Task: estimate the r²SCAN+rVV10 result for Ca$_{3}$Mg$_{2}$As$_{3}$ [No. 193] (remark: the magnetic order is undecided).
Answer: magnetization M 0.1 μB per atom

Q: What does r2SCAN give for Hf$_{5}$MnSb$_{3}$ [No. 193]?
A: The magnetization M is 0.2 μB per atom.

Q: What does r²SCAN+rVV10 give for Cd$_{6}$Te$_{5}$S [No. 156]?
A: The magnetization M is 0.0 μB per atom.

Q: What does r2SCAN give for Pt$_{3}$Cu$_{4}$Be$_{16}$Ge [No. 215]?
A: The magnetization M is 0.0 μB per atom.

Task: estimate the r2SCAN result for Li$_{2}$Zr$_{3}$Ta$_{2}$C$_{4}$N$_{2}$ [No. 166].
Answer: magnetization M 0.0 μB per atom

Q: What does r²SCAN+rVV10 give for V3O6(AsO4) [P-4m2]?
A: The magnetization M is 0.0 μB per atom.

Task: estimate the r2SCAN result for Sr$_{5}$O$_{4}$ [No. 87].
Answer: magnetization M 0.0 μB per atom

Task: estimate the PBEsol result for Ca$_{3}$Ga$_{2}$Ge$_{3}$O$_{12}$ garnet.
Answer: magnetization M 0.0 μB per atom

Task: estimate the r²SCAN+rVV10 result for CdIn$_{2}$SnN$_{4}$ [No. 26].
Answer: magnetization M 0.0 μB per atom

Q: What does r2SCAN give for La$_{12}$YSn$_{2}$VO$_{24}$ [No. 148]?
A: The magnetization M is 0.0 μB per atom.

Q: What does r2SCAN give for Er$_{3}$SiSe$_{2}$ [No. 71] (remark: 4f moments left out)?
A: The magnetization M is 0.0 μB per atom.

Q: What does r2SCAN give for Co$_{5}$Ga [No. 12]?
A: The magnetization M is 1.4 μB per atom.

Task: estimate the r²SCAN+rVV10 result for LaBi$_{5}$Se$_{4}$S$_{4}$ [No. 166] (remark: the magnetic order is undecided).
Answer: magnetization M 0.0 μB per atom

Q: What does r²SCAN+rVV10 give for ordered MgTe$_{0.25}$Se$_{0.75}$ [No. 166]?
A: The magnetization M is 0.0 μB per atom.

Q: What does HSE06 give for RuC53 [F-43m]?
A: The magnetization M is 0.0 μB per atom.

Q: What does HSE06 give for GeSi8 [F-43m]?
A: The magnetization M is 0.0 μB per atom.

Task: estimate the r2SCAN result for ordered Hg$_{0.5}$Cd$_{0.25}$Zn$_{0.25}$S [No. 81].
Answer: magnetization M 0.0 μB per atom

Task: estimate the r2SCAN result for CaSnF6 [R-3].
Answer: magnetization M 0.0 μB per atom

Task: estimate the r2SCAN result for Ni2AlGe [P21].
Answer: magnetization M 0.0 μB per atom

Q: What does r2SCAN give for La$_{2}$AcAl$_{2}$N$_{3}$ [No. 139]?
A: The magnetization M is 0.0 μB per atom.

Q: What does r2SCAN give for CsBa$_{4}$CuTa$_{2}$Nb$_{4}$O$_{20}$ [No. 6]?
A: The magnetization M is 0.0 μB per atom.

Task: estimate the HSE06 result for Li$_{15}$CuAl$_{16}$O$_{32}$ [No. 3].
Answer: magnetization M 0.0 μB per atom

Q: What does r²SCAN+rVV10 give for MgBe$_{4}$TeSe$_{4}$ [No. 9]?
A: The magnetization M is 0.0 μB per atom.

Q: What does r²SCAN+rVV10 give for Ba$_{3}$SbBO$_{3}$ [No. 194]?
A: The magnetization M is 0.0 μB per atom.